Relaxed structures from a DFT study of these cases:
- a Si vacancy with added H near the interface of HfO2/SiO2 on Si0.75Ge0.25(001) strained to Si
- a Si vacancy near the interface of HfO2/SiO2 on Si0.75Ge0.25(001) strained to Si

They can include metastable forms and reference structures, such as a clean host or a free molecule. Learned potentials proposed many of the starting structures, and made any amorphous part.

A periodic cell (Ge22H4Hf33O130Si99), relaxed in HSE06:
288
Lattice="10.8885 0 0 0 10.8885 0 1.0626 -0.3853 38.1647" pbc="T T T"
O 2.85 2.758 0.1
Si 4.052 3.855 0.234
O 8.323 8.128 0.153
Si 9.483 9.264 0.212
Si 1.605 1.741 0.34
Si 2.006 7.064 0.297
Si 4.076 9.391 0.288
Si 7.211 6.979 0.414
Si 7.503 1.798 0.502
Si 9.139 3.561 0.504
Si 0.252 8.136 1.505
Si 8.52 0.046 1.637
Ge 2.838 0.055 1.557
Si 5.68 2.773 1.617
Si 3.076 5.506 1.636
Ge 5.591 8.179 1.638
Ge 8.304 5.382 1.747
Ge 0.07 2.749 1.771
Si 4.307 1.377 2.947
Ge 1.563 4.213 2.992
Si 9.817 6.785 2.959
Si 1.525 9.517 2.973
Ge 7.026 9.614 2.97
Si 6.913 4.083 3.145
Si 4.339 6.798 3.112
Si 9.769 1.284 3.176
Ge 8.411 8.157 4.34
Si 5.626 0.043 4.376
Ge 2.937 2.74 4.356
Si 8.35 2.704 4.425
Si 0.207 5.505 4.43
Si 2.917 8.194 4.364
Si 5.65 5.468 4.518
Si 0.263 10.837 4.467
Si 1.568 6.853 5.748
Si 1.591 1.365 5.791
Si 6.993 1.357 5.761
Si 4.256 4.108 5.792
Si 9.74 4.091 5.763
Si 7.049 6.829 5.811
Si 4.291 9.547 5.751
Si 9.754 9.508 5.769
Si 2.967 0.034 7.142
Ge 8.382 -0.016 7.148
Si 0.212 2.73 7.142
Ge 5.619 2.713 7.136
Si 8.425 5.476 7.147
Si 5.664 8.198 7.144
Ge 2.896 5.489 7.169
Ge 11.077 8.142 7.176
Si 9.775 1.354 8.525
Si 1.523 4.104 8.541
Ge 7.016 4.129 8.506
Si 4.311 6.849 8.526
Ge 1.579 9.568 8.539
Si 4.287 1.356 8.555
Si 9.728 6.789 8.597
Si 7.026 9.508 8.556
Si 5.704 0.029 9.895
Si 11.087 0.012 9.944
Ge 8.353 2.683 9.916
Si 2.959 2.796 9.864
Si 5.62 5.468 9.895
Si 11.075 5.431 9.966
Si 8.36 8.148 9.96
Ge 2.979 8.203 9.978
Si 1.642 1.399 11.168
Si 6.884 1.453 11.339
Si 4.421 4.015 11.268
Si 9.664 4.078 11.291
Si 1.593 6.777 11.304
Si 6.971 6.761 11.289
Si 4.414 9.603 11.301
Si 9.681 9.563 11.327
Ge 11.067 2.641 12.523
Ge 3.209 0.296 12.592
Ge 8.134 5.249 12.73
Si 3.052 5.459 12.682
Ge 5.696 8.169 12.725
Si 11.109 8.177 12.676
Si 8.267 0.027 12.791
Si 1.741 9.659 13.804
Ge 1.564 4.061 13.866
Si 9.778 1.303 14.044
Si 9.668 6.762 13.988
Si 4.247 6.911 14.169
Si 4.677 1.653 14.25
Si 6.611 3.687 14.285
Ge 7.026 9.487 14.335
Si 0.624 0.2 15.236
Si 2.735 2.563 15.226
Si 10.828 5.152 15.169
Si 8.614 2.862 15.322
Si 3.29 8.825 15.33
Si 5.119 10.49 15.436
Si 5.769 5.657 15.453
O 1.727 1.343 15.628
Si 8.222 7.729 15.575
O 9.663 4.082 15.682
O 7.098 6.558 15.758
H 0.647 5.743 16.32
O 3.015 3.371 16.601
O 8.216 2.104 16.717
O 11.238 10.303 16.653
O 2.491 8.688 16.791
O 5.08 5.458 16.92
H 5.434 10.716 16.877
O 8.838 7.989 17.083
Si 1.278 9.389 17.636
O 6.48 3.558 17.973
Si 2.579 3.387 18.149
Si 7.856 2.717 18.168
O 10.05 5.914 18.185
O 1.062 3.984 18.28
Si 5.313 4.638 18.284
Si 9.769 7.498 18.329
O 11.184 8.28 18.285
O 9.212 3.49 18.649
O 2.652 1.891 18.727
O 3.84 4.181 18.823
Si 10.494 4.496 18.836
O 1.941 10.257 18.831
O 7.411 1.559 19.179
O 5.965 5.53 19.464
Si 2.047 0.748 19.677
O 9.017 7.765 19.771
O 11.438 1.261 20.056
O 6.644 10.092 20.143
Si 7.512 0.559 20.427
O 10.702 4.724 20.407
O 9.108 0.266 20.593
O 2.913 0.578 21.024
Si 6.37 5.175 20.989
Si 10.372 1.026 21.219
O 7.805 4.52 21.284
Si 9.186 7.984 21.372
Hf 5.982 8.802 21.461
O 5.26 4.156 21.616
O 6.358 6.657 21.669
O 7.071 1.201 21.83
O 3.234 5.761 21.837
O 10.348 8.939 21.771
Hf 9.695 4.456 22.012
O 4.14 8.23 22.044
O 10.019 2.406 22.068
O 9.297 6.572 22.221
O 7.839 8.557 22.189
O 2.835 3.149 22.342
O 1.546 7.706 22.316
Si 3.868 4.371 22.367
O 11.018 0.271 22.5
Si 3.005 7.191 22.538
O 5.398 10.259 22.748
Hf 3.124 1.035 22.937
O 11.265 4.807 23.325
Hf 0.684 9.233 23.292
O 2.579 9.961 23.447
Hf 7.566 6.638 23.488
Hf 6.565 0.843 23.708
O 4.876 1.935 23.745
O 1.571 1.814 23.884
O 3.823 4.604 24.02
O 6.459 5.013 23.992
Hf 10.423 1.538 24.118
O 8.842 4.869 24.116
O 8.394 1.986 24.18
O 3.337 7.214 24.21
O 5.868 7.61 24.211
Hf 1.829 3.825 24.346
Hf 4.429 9.194 24.294
O 11.451 7.826 24.826
Hf 10.414 6.033 24.901
O 8.716 7.44 24.948
O 10.626 10.606 24.9
O 6.207 10.148 25.067
O 3.701 0.326 25.235
Hf 7.485 3.609 25.183
Hf 5.031 5.919 25.156
O 10.993 3.059 25.426
O 1.363 5.481 25.629
O 6.561 1.674 25.701
Hf 4.523 2.185 25.875
O 2.7 3.001 26.059
O 5.571 4.006 26.095
Hf 2.145 7.313 26.177
O 3.697 8.77 26.194
O 6.686 6.264 26.495
O 3.744 6.024 26.674
O 8.596 9.763 26.69
O 9.772 5.993 26.774
Hf 6.811 -0.252 26.928
Hf 8.289 7.577 26.948
O 1.446 0.767 27.022
O 1.269 9.115 27.039
Hf 10.516 10.422 26.955
O 7.974 3.75 27.077
Hf 3.008 10.465 27.078
O 9.919 1.45 27.21
Hf 0.925 2.704 27.327
O 4.681 0.891 27.515
O 6.496 8.812 27.729
Hf 6.5 4.913 28.063
O 1.932 6.896 28.233
O 9.963 7.928 28.187
O 7.252 1.133 28.351
O 10.376 3.908 28.366
Hf 8.862 2.493 28.545
O 2.231 3.778 28.485
O 4.898 3.672 28.631
Hf 3.366 5.462 28.656
O 8.012 6.169 28.712
Hf 9.944 5.851 28.913
O 5.206 6.388 29.012
O 2.76 9.71 29.04
O 10.612 10.321 29.034
Hf 0.821 8.503 29.141
Hf 5.586 1.876 29.366
O 0.914 1.86 29.522
O 7.288 3.459 29.574
Hf 5.761 8.323 29.558
O 5.396 10.473 29.81
O 3.723 1.499 30.063
O 11.055 6.928 30.276
O 9.259 1.864 30.432
Hf 2.349 2.962 30.366
O 2.888 5.096 30.54
O 7.373 8.206 30.54
Hf 10.885 0.476 30.746
Hf 3.603 10.357 30.686
O 9.535 4.639 30.919
O 0.893 9.348 31.048
O 4.406 8.473 31.06
O 5.848 2.485 31.407
Hf 7.922 3.23 31.563
O 1.939 0.835 31.764
O 1.057 3.675 31.825
Si 10.577 4.483 32.131
Si 7.709 8.398 32.105
O 3.504 3.376 32.225
O 7.069 4.913 32.248
Hf 11.156 7.853 32.305
O 9.873 0.087 32.439
O 2.393 7.202 32.423
O 9.167 7.836 32.364
O 7.461 9.942 32.485
Hf 2.511 5.176 32.62
Si 4.823 2.587 32.675
O 7.808 1.695 32.797
O 11.237 5.799 32.777
O 6.503 7.58 32.92
O 3.209 9.829 32.862
O 4.245 1.108 33.039
Si 8.406 0.237 33.089
O 4.729 5.943 33.106
Hf 4.052 7.942 33.125
Si 2.738 0.462 33.152
O 9.77 3.571 33.238
Si 6.376 5.931 33.255
O 5.425 3.298 34.012
O 11.185 8.701 34.098
O 1.917 0.772 34.468
O 2.439 5.19 34.58
O 8.261 0.052 34.71
O 7.186 5.833 34.667
Si 9.982 3.416 34.897
O 3.417 7.599 34.979
O 11.508 2.868 35.24
O 8.795 2.482 35.428
O 9.627 4.89 35.437
O 9.263 7.445 35.41
O 3.484 2.516 35.494
Si 5.109 2.773 35.538
Si 10.757 8.12 35.53
Si 1.954 1.94 35.6
Si 8.486 6.043 35.627
Si 2.442 6.437 35.602
Si 7.804 1.223 35.72
O 6.194 1.549 35.665
O 11.826 6.965 35.886
O 5.443 3.762 36.792
O 10.813 9.189 36.781
O 1.869 1.242 37.056
O 2.85 5.865 37.07
O 7.87 5.975 37.125
O 8.114 0.764 37.226
H 5.791 9.579 37.247
H 10.689 3.614 37.349
O 4.018 7.917 37.981

A periodic cell (Ge22H4Hf33O130Si99, charge -1, net moment 1 μB), relaxed in HSE06:
288
Lattice="10.8885 0 0 0 10.8885 0 1.0626 -0.3853 38.1647" pbc="T T T"
O 2.779 2.756 0.102
O 8.249 8.133 0.149
Si 9.42 9.257 0.234
Si 3.987 3.844 0.259
Si 1.935 7.053 0.322
Si 3.997 9.385 0.321
Si 1.539 1.734 0.355
Si 7.146 6.978 0.426
Si 7.428 1.787 0.533
Si 9.059 3.553 0.535
Si 0.174 8.12 1.537
Ge 2.755 0.048 1.586
Si 8.443 0.031 1.667
Si 5.597 2.757 1.651
Si 2.998 5.493 1.664
Ge 5.517 8.165 1.656
Ge 10.885 2.736 1.787
Ge 8.226 5.382 1.771
Si 4.205 1.371 2.987
Ge 1.478 4.202 3.025
Si 9.73 6.782 3.002
Si 1.438 9.512 3.007
Ge 6.941 9.601 3.004
Si 4.26 6.792 3.139
Si 9.69 1.28 3.204
Si 6.832 4.083 3.168
Si 5.532 0.037 4.401
Ge 2.825 2.72 4.408
Ge 8.316 8.145 4.392
Si 2.835 8.19 4.393
Si 8.263 2.702 4.451
Si 11.005 5.491 4.466
Si 0.171 10.829 4.507
Si 5.563 5.458 4.551
Si 6.895 1.357 5.783
Si 4.173 4.083 5.816
Si 9.636 4.087 5.811
Si 1.486 6.842 5.772
Si 9.652 9.514 5.815
Si 4.196 9.553 5.788
Si 1.462 1.36 5.87
Si 6.949 6.815 5.87
Si 2.88 0.042 7.196
Ge 8.262 -0.004 7.184
Ge 5.535 2.705 7.18
Si 10.931 2.711 7.234
Ge 2.809 5.457 7.177
Si 8.32 5.452 7.217
Ge 10.987 8.133 7.19
Si 5.565 8.208 7.186
Si 4.217 6.823 8.529
Si 4.223 1.35 8.621
Si 1.426 4.086 8.556
Ge 6.914 4.095 8.604
Si 9.643 6.791 8.625
Si 6.921 9.53 8.608
Ge 1.466 9.574 8.558
Si 9.527 1.383 8.662
Si 10.933 0.014 9.929
Si 2.865 2.795 9.887
Si 5.555 5.51 9.929
Ge 2.843 8.136 9.944
Si 5.605 0.01 10.002
Si 10.978 5.403 9.972
Si 8.288 8.178 9.974
Ge 8.063 2.646 10.198
Si 1.5 1.376 11.116
Si 9.579 4.087 11.332
Si 4.202 4.178 11.269
Si 1.455 6.779 11.324
Si 6.944 6.793 11.312
Si 4.282 9.488 11.257
Si 9.599 9.575 11.373
Si 6.565 1.283 11.795
Ge 2.95 0.103 12.467
Ge 11.03 2.662 12.525
Si 2.958 5.573 12.696
Ge 5.666 8.195 12.738
Si 11.011 8.174 12.675
Ge 8.209 5.394 12.776
Si 8.291 0.01 12.893
Si 4.657 1.377 13.639
Ge 1.586 4.059 13.839
Si 1.648 9.539 13.803
Si 9.805 1.36 14.11
Si 6.832 3.9 14.111
Si 9.706 6.797 14.053
Si 4.293 6.874 14.193
Ge 7.062 9.474 14.379
Si 2.907 2.507 15.002
Si 0.694 0.205 15.21
Si 10.943 5.195 15.203
Si 5.053 10.48 15.209
Si 8.691 3.041 15.3
Si 3.307 8.776 15.266
O 1.938 1.256 15.424
Si 5.933 5.663 15.421
Si 8.267 7.777 15.635
O 9.857 4.111 15.825
O 7.072 6.727 15.938
H 0.833 5.851 16.278
O 3.192 3.212 16.456
H 5.191 0.146 16.59
O 8.212 2.219 16.65
O 0.482 10.404 16.7
O 5.169 5.35 16.846
O 2.567 8.7 16.772
O 8.942 8.046 17.123
Si 1.379 9.408 17.627
Si 2.669 3.319 17.982
Si 7.937 2.716 18.146
O 6.548 3.54 18.13
O 1.152 3.942 18.136
Si 5.358 4.62 18.248
O 10.164 5.919 18.173
Si 9.882 7.505 18.324
O 11.285 8.298 18.285
O 2.703 1.847 18.63
O 9.304 3.473 18.637
O 3.871 4.141 18.722
Si 10.605 4.465 18.749
O 2.045 10.217 18.869
O 7.572 1.486 19.112
O 5.928 5.567 19.447
Si 2.125 0.747 19.633
O 9.133 7.748 19.781
O 0.622 1.256 20.024
O 6.731 10.071 20.127
O 10.823 4.665 20.339
Si 7.601 0.541 20.397
O 9.188 0.233 20.632
Si 6.407 5.175 20.938
O 2.996 0.628 20.989
Si 10.46 1.023 21.197
O 7.863 4.546 21.226
Si 9.256 7.976 21.375
Hf 6.045 8.782 21.424
O 5.316 4.15 21.602
O 6.399 6.642 21.656
O 7.12 1.207 21.783
O 3.291 5.768 21.826
O 10.381 8.953 21.822
Hf 9.775 4.461 21.924
O 10.082 2.402 22.045
O 4.2 8.235 22.052
O 9.376 6.559 22.219
O 7.89 8.524 22.173
O 2.874 3.165 22.326
Si 3.922 4.374 22.348
O 1.602 7.717 22.306
O 11.141 0.291 22.478
Si 3.06 7.195 22.528
O 5.491 10.233 22.723
Hf 3.156 1.053 22.9
O 11.305 4.799 23.295
Hf 0.752 9.247 23.293
O 2.655 9.974 23.427
Hf 7.611 6.609 23.456
Hf 6.615 0.846 23.662
O 4.914 1.917 23.712
O 1.626 1.834 23.888
O 3.875 4.599 24.006
O 6.499 4.997 23.99
Hf 10.476 1.555 24.085
O 8.884 4.858 24.096
O 8.442 1.978 24.158
O 3.383 7.211 24.202
O 5.919 7.593 24.205
Hf 1.876 3.839 24.33
Hf 4.492 9.189 24.269
O 11.493 7.834 24.817
Hf 10.449 6.034 24.867
O 8.748 7.43 24.925
O 10.675 10.624 24.882
O 6.248 10.156 25.049
Hf 5.073 5.917 25.15
O 3.739 0.334 25.244
Hf 7.535 3.604 25.17
O 11.029 3.064 25.412
O 1.398 5.488 25.604
O 6.599 1.679 25.671
Hf 4.56 2.184 25.852
O 2.741 3.014 26.052
O 5.615 4.007 26.099
Hf 2.184 7.318 26.166
O 3.734 8.775 26.174
O 6.717 6.275 26.495
O 3.777 6.023 26.666
O 9.81 5.998 26.75
O 8.64 9.762 26.668
Hf 6.862 -0.241 26.903
Hf 8.328 7.573 26.925
Hf 10.558 10.432 26.937
O 1.484 0.774 27.019
O 1.308 9.123 27.03
O 8.009 3.753 27.071
Hf 3.05 10.47 27.066
O 9.952 1.456 27.205
Hf 0.958 2.71 27.31
O 4.716 0.913 27.51
O 6.524 8.839 27.723
Hf 6.529 4.915 28.052
O 1.962 6.899 28.222
O 9.998 7.928 28.172
O 7.279 1.141 28.338
O 10.407 3.913 28.356
Hf 8.893 2.498 28.541
O 2.255 3.781 28.478
O 4.922 3.692 28.636
Hf 3.399 5.462 28.651
O 8.049 6.168 28.697
Hf 9.979 5.857 28.896
O 5.233 6.403 29.004
O 2.794 9.714 29.038
O 10.64 10.324 29.02
Hf 0.849 8.507 29.134
Hf 5.607 1.881 29.358
O 0.926 1.865 29.519
Hf 5.774 8.341 29.546
O 7.309 3.458 29.568
O 5.418 10.497 29.818
O 3.738 1.513 30.053
O 11.079 6.933 30.267
O 9.276 1.864 30.428
Hf 2.359 2.97 30.361
O 2.898 5.105 30.532
O 7.381 8.212 30.532
Hf 10.898 0.478 30.739
Hf 3.623 10.373 30.687
O 9.547 4.64 30.913
O 0.9 9.353 31.044
O 4.427 8.49 31.062
O 5.855 2.496 31.408
Hf 7.933 3.235 31.559
O 1.949 0.84 31.755
O 1.065 3.683 31.824
Si 10.584 4.489 32.13
Si 7.716 8.398 32.098
O 3.51 3.384 32.218
O 7.071 4.914 32.243
O 9.173 7.831 32.348
Hf 11.161 7.862 32.308
O 9.883 0.089 32.435
O 2.398 7.213 32.419
O 7.474 9.941 32.483
Hf 2.518 5.184 32.617
Si 4.828 2.596 32.675
O 7.818 1.695 32.784
O 11.243 5.807 32.772
O 6.511 7.581 32.913
O 3.212 9.836 32.863
O 4.247 1.114 33.031
Si 8.416 0.239 33.089
Si 2.739 0.47 33.15
O 4.729 5.949 33.095
Hf 4.054 7.95 33.128
O 9.769 3.582 33.236
Si 6.376 5.932 33.249
O 5.41 3.306 34.021
O 11.161 8.709 34.101
O 1.903 0.777 34.456
O 2.441 5.197 34.575
O 8.257 0.06 34.709
O 7.172 5.83 34.664
Si 9.968 3.421 34.901
O 3.415 7.597 34.979
O 11.492 2.872 35.239
O 8.776 2.486 35.417
O 9.61 4.894 35.439
O 9.243 7.443 35.408
O 3.465 2.508 35.491
Si 5.088 2.773 35.548
Si 10.735 8.122 35.537
Si 1.933 1.936 35.603
Si 8.465 6.044 35.637
Si 2.432 6.44 35.606
Si 7.788 1.227 35.724
O 6.177 1.55 35.653
O 11.813 6.969 35.866
O 5.405 3.746 36.814
O 10.779 9.175 36.799
O 1.829 1.233 37.051
O 2.812 5.863 37.077
O 7.834 5.971 37.124
O 8.081 0.773 37.231
H 5.706 9.576 37.276
H 10.594 3.583 37.365
O 3.936 7.916 38.006

A periodic cell (Ge22H4Hf33O130Si99, charge -2), relaxed in HSE06:
288
Lattice="10.8885 0 0 0 10.8885 0 1.0626 -0.3853 38.1647" pbc="T T T"
O 2.846 2.74 0.058
O 8.318 8.113 0.111
Si 9.474 9.253 0.23
Si 4.046 3.836 0.251
Si 1.999 7.054 0.319
Si 4.065 9.374 0.305
Si 1.602 1.727 0.352
Si 7.206 6.973 0.427
Si 7.492 1.783 0.522
Si 9.127 3.547 0.515
Si 0.242 8.126 1.525
Ge 2.828 0.039 1.573
Si 5.669 2.751 1.638
Si 8.504 0.031 1.658
Si 3.066 5.489 1.651
Ge 5.585 8.169 1.654
Ge 0.066 2.74 1.778
Ge 8.3 5.376 1.757
Si 4.291 1.358 2.975
Ge 1.556 4.197 3.018
Si 9.807 6.778 2.987
Si 1.512 9.508 2.998
Ge 7.013 9.6 3.003
Si 4.334 6.783 3.129
Si 9.761 1.278 3.191
Si 6.912 4.071 3.157
Si 5.609 0.029 4.411
Ge 2.922 2.719 4.388
Ge 8.399 8.143 4.377
Si 2.908 8.181 4.385
Si 8.345 2.699 4.452
Si 0.201 5.496 4.456
Si 5.648 5.451 4.534
Si 0.25 10.833 4.493
Si 1.572 1.354 5.837
Si 6.974 1.359 5.786
Si 4.26 4.085 5.808
Si 9.739 4.09 5.804
Si 1.564 6.843 5.779
Si 7.035 6.808 5.846
Si 4.269 9.525 5.792
Si 9.73 9.518 5.799
Si 2.964 0.037 7.19
Ge 8.353 -0.007 7.179
Ge 5.611 2.712 7.184
Si 11.077 2.714 7.198
Ge 2.906 5.463 7.182
Si 8.407 5.46 7.196
Ge 11.065 8.146 7.191
Si 5.653 8.177 7.182
Si 4.35 1.285 8.617
Si 9.655 1.436 8.587
Si 1.555 4.084 8.575
Ge 7.074 4.056 8.583
Si 4.314 6.798 8.57
Si 9.718 6.806 8.624
Ge 1.552 9.569 8.576
Si 6.931 9.566 8.583
Si 10.988 0.04 9.912
Si 2.997 2.738 9.889
Si 5.666 5.423 9.937
Si 8.319 8.22 9.932
Si 5.905 0.207 10.045
Si 11.081 5.423 9.963
Ge 2.984 8.19 9.985
Ge 8.069 2.441 10.154
Si 1.56 1.387 11.134
Si 9.618 4.033 11.152
Si 4.471 9.636 11.178
Si 4.497 3.917 11.345
Si 1.559 6.796 11.299
Si 6.985 6.825 11.285
Si 9.506 9.719 11.35
Ge 3.009 0.085 12.467
Ge 11.022 2.676 12.489
Si 3.058 5.442 12.646
Ge 8.367 5.442 12.635
Si 11.013 8.247 12.632
Si 6.048 2.369 12.744
Ge 5.675 8.224 12.71
Si 7.997 0.31 12.807
Ge 1.571 4.059 13.829
Si 1.646 9.58 13.811
Si 9.737 1.343 14.034
Si 9.74 6.85 14.034
Si 4.368 1.284 14.051
Si 7.044 4.049 14.117
Si 4.251 6.874 14.126
Ge 7.009 9.565 14.34
Si 0.557 0.178 15.22
Si 2.674 2.483 15.156
Si 10.968 5.247 15.194
Si 8.796 3.031 15.317
Si 3.221 8.702 15.297
Si 5.875 5.725 15.376
Si 4.99 10.34 15.411
Si 8.243 7.834 15.581
O 1.602 1.357 15.677
O 9.895 4.15 15.851
O 7.071 6.734 15.855
H 0.847 5.878 16.294
O 3.072 3.27 16.539
O 8.222 2.256 16.66
O 11.199 10.266 16.657
H 5.176 -0.15 16.841
O 5.185 5.342 16.823
O 2.433 8.593 16.787
O 8.873 8.058 17.114
Si 1.267 9.365 17.611
Si 2.609 3.378 18.066
Si 7.903 2.722 18.152
O 6.493 3.513 18.152
O 1.096 3.989 18.228
Si 5.335 4.633 18.239
O 10.068 5.934 18.185
Si 9.784 7.52 18.33
O 11.192 8.304 18.376
O 2.677 1.919 18.741
O 9.247 3.489 18.688
O 3.842 4.212 18.751
Si 10.533 4.503 18.781
O 1.976 10.261 18.78
O 7.553 1.467 19.098
O 5.932 5.58 19.431
Si 2.06 0.742 19.622
O 9.02 7.749 19.793
O 11.44 1.233 20.018
O 6.676 10.07 20.129
Si 7.548 0.539 20.392
O 10.752 4.725 20.371
O 9.124 0.216 20.666
Si 6.373 5.178 20.93
O 2.911 0.565 20.991
Si 10.406 1.009 21.203
O 7.817 4.538 21.246
Si 9.195 7.972 21.379
Hf 6.002 8.773 21.42
O 5.273 4.154 21.581
O 6.36 6.64 21.66
O 7.053 1.217 21.77
O 3.242 5.757 21.825
O 10.336 8.935 21.819
Hf 9.72 4.452 21.944
O 10.047 2.395 22.049
O 4.16 8.223 22.058
O 9.322 6.558 22.231
O 7.838 8.528 22.194
O 2.843 3.146 22.312
Si 3.882 4.363 22.334
O 1.562 7.707 22.308
O 11.09 0.276 22.482
Si 3.018 7.184 22.529
O 5.438 10.229 22.719
Hf 3.117 1.03 22.884
O 11.27 4.789 23.303
Hf 0.707 9.234 23.291
O 2.611 9.959 23.437
Hf 7.57 6.605 23.465
Hf 6.576 0.836 23.652
O 4.875 1.904 23.709
O 1.594 1.818 23.878
O 3.839 4.586 23.994
O 6.463 4.983 23.984
Hf 10.443 1.541 24.089
O 8.849 4.85 24.107
O 8.409 1.966 24.151
O 3.344 7.196 24.203
O 5.878 7.58 24.214
Hf 1.843 3.824 24.325
Hf 4.455 9.179 24.27
O 11.46 7.823 24.819
Hf 10.418 6.025 24.869
O 8.717 7.422 24.931
O 10.643 10.61 24.885
O 6.225 10.141 25.038
Hf 5.039 5.897 25.146
O 3.719 0.309 25.244
Hf 7.5 3.591 25.166
O 11.005 3.047 25.413
O 1.369 5.474 25.604
O 6.568 1.664 25.662
Hf 4.53 2.164 25.846
O 2.714 2.999 26.045
O 5.582 3.988 26.092
Hf 2.155 7.303 26.164
O 3.709 8.756 26.178
O 6.694 6.254 26.488
O 3.749 6.006 26.662
O 8.615 9.753 26.67
O 9.787 5.988 26.752
Hf 6.832 -0.253 26.895
Hf 8.302 7.562 26.928
Hf 10.534 10.416 26.94
O 1.465 0.757 27.014
O 1.285 9.108 27.03
O 7.985 3.738 27.063
Hf 3.028 10.452 27.07
O 9.935 1.441 27.202
Hf 0.942 2.695 27.312
O 4.698 0.894 27.505
O 6.501 8.823 27.713
Hf 6.512 4.902 28.052
O 1.946 6.889 28.221
O 9.976 7.919 28.172
O 7.264 1.13 28.326
O 10.389 3.902 28.348
Hf 8.877 2.486 28.536
O 2.242 3.773 28.472
O 4.909 3.679 28.636
Hf 3.383 5.454 28.651
O 8.028 6.158 28.696
Hf 9.96 5.844 28.899
O 5.219 6.391 28.997
O 2.778 9.703 29.038
O 10.625 10.313 29.02
Hf 0.832 8.494 29.134
Hf 5.598 1.869 29.357
O 0.923 1.855 29.51
Hf 5.767 8.328 29.544
O 7.302 3.45 29.562
O 5.413 10.484 29.811
O 3.73 1.499 30.044
O 11.069 6.916 30.259
O 9.272 1.854 30.417
Hf 2.356 2.959 30.358
O 2.893 5.09 30.529
O 7.378 8.201 30.524
Hf 10.895 0.468 30.737
Hf 3.618 10.36 30.686
O 9.548 4.632 30.902
O 4.42 8.476 31.05
O 0.891 9.339 31.04
O 5.852 2.486 31.396
Hf 7.931 3.226 31.56
O 1.946 0.826 31.749
O 1.063 3.667 31.816
Si 10.583 4.475 32.123
Si 7.718 8.386 32.091
O 3.511 3.37 32.212
O 7.074 4.908 32.234
O 9.176 7.82 32.334
Hf 11.165 7.849 32.314
O 9.881 0.083 32.426
O 2.402 7.196 32.411
O 7.477 9.93 32.47
Hf 2.519 5.169 32.623
Si 4.831 2.582 32.671
O 7.812 1.68 32.767
O 11.245 5.792 32.764
O 3.209 9.821 32.85
O 6.513 7.571 32.905
O 4.251 1.093 33.004
Si 8.414 0.228 33.084
Si 2.74 0.456 33.145
O 4.737 5.938 33.093
Hf 4.056 7.934 33.129
O 9.767 3.567 33.222
Si 6.385 5.922 33.251
O 5.428 3.287 34.006
O 11.172 8.703 34.091
O 1.916 0.766 34.453
O 2.453 5.19 34.571
O 8.262 0.047 34.699
O 7.189 5.825 34.657
Si 9.982 3.409 34.896
O 3.419 7.59 34.966
O 11.511 2.86 35.211
O 8.787 2.473 35.394
O 9.626 4.888 35.415
O 9.259 7.439 35.385
O 3.485 2.506 35.459
Si 5.11 2.763 35.546
Si 10.749 8.119 35.536
O 6.194 1.534 35.64
Si 1.955 1.929 35.602
Si 8.485 6.039 35.636
Si 2.444 6.431 35.611
Si 7.804 1.214 35.725
O 11.821 6.954 35.842
O 5.445 3.747 36.79
O 10.816 9.178 36.781
O 1.869 1.231 37.045
O 2.837 5.864 37.071
O 7.867 5.968 37.12
O 8.121 0.762 37.219
H 10.649 3.57 37.336
H 5.773 9.56 37.254
O 4.014 7.896 37.971
